crystal & space group & functional & states at the Fermi level [per eV per atom] \\
\hline
Ni3RuSi4 & Pm & r²SCAN & 0.20 \\
AlZn$_4$La$_2$Si$_3$ & P$\bar{4}$m2, #115 & r²SCAN & 0.28 \\
Sn$_5$Mg$_4$Ca & P4/mmm, #123 & r²SCAN & 0.45 \\
NiCu$_6$GeS$_8$ & F$\bar{4}$3m, #216 & r²SCAN & 0.70 \\
CaScAu4 & P4/mmm & r²SCAN & 0.45 \\
Nb$_3$Hf$_2$Ge$_4$ & P2$_1$/c, #14 & r²SCAN & 0.34 \\
Ta3NbGa2C2 & P3m1 & r²SCAN & 0.38 \\
NiCoSe4 & P2/m & r2SCAN+rVV10 & 0.33 \\
Zr2Co6C & Fm-3m & r²SCAN & 0.29 \\
Au$_{11}$Sc$_3$ & Immm, #71 & r²SCAN & 0.47 \\
ZnCo$_2$Ti & P4/mmm, #123 & r²SCAN & 0.27 \\
ZrYCa$_2$As$_4$ & P2/m, #10 & r²SCAN & 0.33 \\